Calculated properties

Fe incorporated on the Pt sublattice in NiAs-type PtSn (site fraction 1/16) was studied in vdW-DF-cx (remark: doubtful: it includes the strain energy of another functional's geometry), where its substitution energy equals 1.5 eV. Within optB86b-vdW, Cd incorporated on the Cr sublattice (4-fold site) in Cr23C6 [Fm-3m, #225] (site fraction 1/23) (remark: doubtful: it includes the strain energy of another functional's geometry) is found to have a substitution energy of 1.9 eV. In incorporated on the Mg sublattice (site 2 of 3) in ordered Mg0.5Zn0.5O [P3m1, #156] (site fraction 1/9) was studied in PET-OMat-S (machine-learned potential), where its substitution energy equals 3.6 eV. Pd incorporated on the Si sublattice in zirconium silicate [I41/amd, #141] (site fraction 1/6) was studied in SCAN (remark: doubtful: it includes the strain energy of another functional's geometry), where its substitution energy equals 11.1 eV. Ta incorporated on the Hf sublattice in CsRbAg2HfSe4 [P2, #3] (site fraction 1/4) was studied in MS0 (remark: doubtful: it includes the strain energy of another functional's geometry), where its substitution energy equals 3.0 eV. Within r2SCAN+D3(BJ)-ATM+SOC, Zr substituting for Nb in HfTaNb [P3m1] (1 in 9) (remark: doubtful: it includes the strain energy of another functional's geometry) is found to have a substitution energy of 0.2 eV. Within PBEsol, B incorporated on the Ge sublattice in chalcopyrite cadmium germanium phosphide [I-42d, #122] (site fraction 1/8) is found to have a substitution energy of 0.9 eV. S substituting for Te (site 1 of 2) in Pb5HgTe6 [C2/m] (1 in 24) was studied in PBEsol, where its substitution energy equals -0.2 eV.